LiCuMgS2 in P21/m
functional: r2SCANh
ΔE$_{f}$: -1.20 eV atom⁻¹

BiI3-type erbium iodide
functional: optB86b-vdW
ΔE$_{f}$: -1.40 eV atom⁻¹
observed: formation enthalpy = -146.5 kcal/mol, or -1.588 eV/atom (298 K)

PaRh3B in Pm-3m
functional: r2SCAN
ΔE$_{f}$: -0.73 eV atom⁻¹

RbYO$_{2}$ in R$\bar{3}$m, rhombohedral
functional: r2SCAN
ΔE$_{f}$: -2.96 eV atom⁻¹

Ba$_{2}$MgH$_{6}$ in P$\bar{3}$m1, trigonal
functional: r2SCAN
ΔE$_{f}$: -0.57 eV atom⁻¹

Fe$_{2}$AuF$_{3}$ in Imm2, orthorhombic
functional: r2SCAN+U
ΔE$_{f}$: -1.65 eV atom⁻¹

Y$_{2}$MgNi$_{2}$ in P4/mbm, tetragonal
functional: PBE
ΔE$_{f}$: -0.38 eV atom⁻¹

Mn$_{2}$NiAl in P4mm, tetragonal
functional: r2SCAN+rVV10
ΔE$_{f}$: -0.32 eV atom⁻¹